DFT results

Sb₂Te₅ (C2/m, No. 12) / PBEsol+D3 / mean atomic volume 32.0 Å³ per atom
SrIn₂Bi (Pmmn, No. 59) / PBEsol / mean atomic volume 30.6 Å³ per atom
barium yttrium oxide (Fd3̄m, No. 227) / HSE06 / mean atomic volume 17.5 Å³ per atom
BaSrCaRuO₆ (F4̄3m, No. 216) / PBEsol (remark: not the ground state) / mean atomic volume 13.9 Å³ per atom
CoPtIr₂Ge₂Si₆ (Pm, No. 6) / PBEsol / mean atomic volume 15.2 Å³ per atom
Mn3FeAl2B4 (Cm) / r2SCAN (remark: doubtful) / mean atomic volume 9.1 Å³ per atom
Nb₄Co₃IrPb₄ (P4̄3m, No. 215) / PBEsol / mean atomic volume 18.5 Å³ per atom
Ta₂WN₃ (P6̄m2, No. 187) / PET-OMat-S (machine-learned potential) / mean atomic volume 10.8 Å³ per atom